DFT results

compound; system; method; remark; E(-1/-2) − EV in terms of the 4H-SiC valence band edge [eV]
Si vacancy near the SiO2/4H-SiC(0001) and (000-1) interfaces; 4H-SiC(000-1)/SiO2, C face, interface 2, 1.3 Å inside the SiC, site coordination 4 C; HISS; "one site in one model; one charge is only metastable; the defect moves or rebonds away from this site; the same calculation in HSE06 missed its lab check"; 3.97